At the r2SCAN level, a neutral vacancy on the Mo sublattice (site 6 of 6) in TiNbMo14 [Cmmm, no. 65] (32-atom cell) shows a mean outward NN displacement Δr around the defect of -0.024 Å and a displacement d_max of the most displaced host atom of 0.060 Å.